First-principles data

When a C atom (in C10H16, which has no bond to the surface; bonded to 3 C; one of 4 alike) of reacted Sr(C5Me5)2 (split into C10H15Sr (on O) and C10H16 (with H from the slab, with no bond to the surface)) on low-cristobalite SiO2 (101) facet terminated by single silanols at 4.9/nm² (θ = 0.61 nm⁻²) is calculated with r2SCAN ΔSCF on r2SCAN+rVV10 geometries (remark: not checked against measurements; other products may be lower), the core-level C 1s binding-energy shift (relative to C bonded to 3 C and Sr in gaseous Sr(C5Me5)2) is 0.77 eV, the initial-state part of the C 1s shift (relative to C bonded to 3 C and Sr in gaseous Sr(C5Me5)2) is 1.03 eV and the final-state (screening) part of the C 1s shift (relative to C bonded to 3 C and Sr in gaseous Sr(C5Me5)2) is -0.26 eV.
When a C atom (in a molecule with no bond to the surface; bonded to H and 2 C) of intact adsorbed 2,2,6,6-tetramethyl-3,5-heptanedione (enol) on hydroxylated α-Al2O3(0001) slab carrying 15.3 bridging OH groups per square nanometer of surface (θ = 0.73 nm⁻²) is calculated with r2SCAN ΔSCF on r2SCAN+rVV10 geometries (remark: not checked against measurements), the core-level C 1s binding-energy shift (relative to C bonded to H and 2 C in gaseous Hthd) is -0.33 eV, the initial-state part of the C 1s shift (relative to C bonded to H and 2 C in gaseous Hthd) is 0.38 eV and the final-state (screening) part of the C 1s shift (relative to C bonded to H and 2 C in gaseous Hthd) is -0.71 eV.
When a C atom (bonded to 2 F and C, and to N of the surface; one of 2 alike) of intact adsorbed hexafluorobutadiene on bare GaN(10-10) surface (θ = 1.01 nm⁻²) is calculated with r2SCAN ΔSCF on r2SCAN+rVV10 geometries (remark: not checked against measurements), the C 1s XPS chemical shift referenced to the C atom bonded to C and 2 F in the free C4F6 molecule is -1.60 eV, the initial-state C 1s CLS vs. C with 2 F and one C as nearest neighbors in C4F6 vapor is -0.18 eV and the relaxation contribution to the C 1s chemical shift, referenced to carbon bonded to 2 F and one C in the free C4F6 molecule is -1.42 eV.
When a C atom (bonded to 2 H, C and Zn) of intact adsorbed ZnEt2 on hydroxylated monoclinic ZrO2(-111), with 4.5 bridging OH per nm² (coverage 0.75 per nm²) is calculated with HSE06 ΔSCF on r2SCAN+rVV10 geometries (remark: not checked against measurements; a bond of the surface opens), the core-level C 1s binding-energy shift relative to C bonded to 2 H, C and Zn in gaseous ZnEt2 is -1.50 eV.
When a C atom (bonded to 3 H and C; one of 8 alike) of intact adsorbed Ti(OiPr)4 on clean Ir(111) (θ = 0.63 nm⁻²) is calculated with PBEsol ΔSCF on r2SCAN+rVV10 geometries (remark: not checked against measurements), the core-level C 1s binding-energy shift (relative to C bonded to 3 H and C in gaseous Ti(OiPr)4, after adding the adsorbate-free surface's work function) is 0.13 eV.
We ran RPBE ΔSCF on r2SCAN+rVV10 geometries on a C atom (bonded to 3 H and C; 4.3 Å above the adsorbate-free surface's top heavy atom) of intact adsorbed tBuCOOH on bare TiN(100) surface (θ = 0.86 nm⁻²) (remark: not checked against measurements; at best metastable, as a reacted form is lower; the hole is probably overscreened in this small cell; a charge-transfer final state, so the main line may lie higher) and found that its core-level C 1s binding-energy shift (relative to C bonded to 3 H and C in gaseous tBuCOOH, a mean over 3 such atoms, after adding the adsorbate-free surface's work function) is -1.97 eV.
When a C atom (in C3H11AlN; bonded to 3 H and N; one of 3 alike) of reacted AlH3(NMe3) (split into C3H11AlN (on Mo) and H (on Mo)) on clean Mo(110) (θ = 0.89 nm⁻²) is calculated with RPBE ΔSCF on r2SCAN+rVV10 geometries (remark: not checked against measurements; other products may be lower; the hole is probably overscreened in this small cell; a charge-transfer final state, so the main line may lie higher), the core-level C 1s binding-energy shift (relative to C bonded to 3 H and N in gaseous AlH3(NMe3), after adding the adsorbate-free surface's work function) is -0.18 eV.
When a C atom (bonded to 2 H, N and C) of intact adsorbed HNEtMe on non-crystalline HfO2 carrying 6.7 OH per nm² of surface (θ = 0.84 nm⁻²) is calculated with PBEsol ΔSCF on r2SCAN+rVV10 geometries (remark: not checked against measurements; one small patch, and a learned potential made the glass), the core-level C 1s binding-energy shift (relative to C bonded to 2 H, N and C in gaseous HNEtMe) is -0.74 eV.
When a C atom (bonded to H and 2 C, and to W of the surface; C-C 1.48 to 1.49 Å, C-surface W 2.22 Å) of intact adsorbed Mo(C6H6)2 on bare W(110) (coverage 0.88 per nm²) is calculated with r2SCAN ΔSCF on r2SCAN+rVV10 geometries (remark: not checked against measurements; partly dissociated, with a bond stretched by over 18%), the core-level C 1s binding-energy shift (relative to C bonded to H, 2 C and Mo in gaseous Mo(C6H6)2, after adding the adsorbate-free surface's work function) is -1.43 eV, the initial-state part of the C 1s shift (relative to C bonded to H, 2 C and Mo in gaseous Mo(C6H6)2, after adding the adsorbate-free surface's work function) is 0.94 eV and the final-state (screening) part of the C 1s shift (relative to C bonded to H, 2 C and Mo in gaseous Mo(C6H6)2, after adding the adsorbate-free surface's work function) is -2.37 eV.
We ran PBEsol ΔSCF on r2SCAN+rVV10 geometries on a C atom (in C2H5Zn; bonded to 2 H, C and Zn) of the adsorbed product of the step ZnEt2 → ZnEt* + Et* on clean Co(0001) (θ = 1.19 nm⁻²) (remark: not checked against measurements; the product may have lower forms; the hole is probably overscreened in this small cell) and found that its core-level C 1s binding-energy shift (relative to C bonded to 2 H, C and Zn in gaseous ZnEt2, after adding the adsorbate-free surface's work function) is -1.11 eV.
We ran RPBE ΔSCF on r2SCAN+rVV10 geometries on a C atom (bonded to 3 H and C; one of 3 alike) of intact adsorbed (3-aminopropyl)triethoxysilane on Ru(0001), with a full layer of H in fcc hollows (coverage 0.63 per nm²) (remark: not checked against measurements; at best metastable, as a reacted form is lower) and found that its core-level C 1s binding-energy shift (relative to C bonded to 3 H and C in gaseous APTES, after adding the adsorbate-free surface's work function) is -0.53 eV.
When a C atom (in C5H5MgO3; bonded to H and 2 C; C-C 1.36 to 1.46 Å) of the adsorbed product of the step O-Mg(C5H5)* + O3 → O-Mg(C5H5O3)* (earlier: MgCp2 binds at O-H and loses Cp as CpH) on hydroxyl-covered MgO(111) bearing 13.1 bridge-bonded OH per nm² (θ = 1.09 nm⁻²) is calculated with r2SCAN ΔSCF on r2SCAN+rVV10 geometries (remark: not checked against measurements; the product may have lower forms), the ΔBE(C 1s) vs. C bonded to H, 2 C and Mg in MgCp2(g) is -2.16 eV, the C 1s initial-state shift with respect to C bound to H, 2 C and Mg in the gas-phase MgCp2 molecule is -1.41 eV and the final-state part of the C 1s XPS binding-energy shift relative to C bonded to H, 2 C and Mg in isolated MgCp2 is -0.75 eV.
When a C atom (in CH3; bonded to 3 H, and to 3 Cu of the surface) of the adsorbed product of the step NMe2* → NMe* + CH3* (earlier: NMe2 is adsorbed alone) on clean Cu(111) (θ = 1.14 nm⁻²) is calculated with r2SCAN ΔSCF on r2SCAN+rVV10 geometries (remark: not checked against measurements; the product may have lower forms), the core-level C 1s binding-energy shift (relative to C bonded to 3 H and N in gaseous HNMe2, after adding the adsorbate-free surface's work function) is -2.87 eV, the initial-state part of the C 1s shift (relative to C bonded to 3 H and N in gaseous HNMe2, after adding the adsorbate-free surface's work function) is 0.87 eV and the final-state (screening) part of the C 1s shift (relative to C bonded to 3 H and N in gaseous HNMe2, after adding the adsorbate-free surface's work function) is -3.74 eV.
When a C atom (bonded to 1 C at 1.65 Å and 3 Si at 1.92 to 1.94 Å; bonded to the added C; 3.8 Å into the 4H-SiC from the interface) at C on Si's site (charge 0; 3.7 Å into the 4H-SiC from the interface) in a stack of nitrided SiO2 film on a 4H-SiC(11-20) substrate is calculated with HSE06 ΔSCF (remark: atoms' shifts narrowly missed their lab check; one small model of the interface), the C 1s BE shift vs. the same atom without the defect is 0.68 eV.